Ag4Mg2Ca in #139, using the BaMg2Ag4 cell parameters by DFT-r2SCAN (remark: doubtful) -> density of states within about 0.2 eV of the Fermi level 0.353 states/eV per atom
D019 SnV3 in #194, under biaxial strain of -0.5% in the (0001) plane by DFT-PBEsol -> density of states within about 0.2 eV of the Fermi level 1.379 states/eV per atom, energy relative to the unstrained cell 0.748 meV/atom, mean in-plane stress, positive in tension -1.424 GPa
AlGaRh2Hf2 in #187 by WC -> density of states within about 0.2 eV of the Fermi level 0.711 states/eV per atom
Pd7V in #139 by WC (remark: doubtful: the average over energy may be far from the value at the Fermi level itself, and can even change the other way) -> density of states within about 0.2 eV of the Fermi level 1.007 states/eV per atom
Zn2LaSrSi2 in #164, under biaxial strain of +2.25% in the (0001) plane by sX-LDA -> density of states within about 0.2 eV of the Fermi level 0.394 states/eV per atom
Cr2NiS4 in #12 by DFT-PBEsol -> density of states within about 0.2 eV of the Fermi level 0.511 states/eV per atom, spin polarisation near the Fermi level 45.08 %, largest spin moment on one atom 2.240 μB; vs measured: ordered moment = 2 μB (monoclinic, for Cr, neutron diffraction)
Ga2Ir3Ta in #123, at 5 GPa by optB88-vdW -> density of states within about 0.2 eV of the Fermi level 0.293 states/eV per atom
CoFe3N4 in #215 by DFT-PBEsol -> density of states within about 0.2 eV of the Fermi level 0.527 states/eV per atom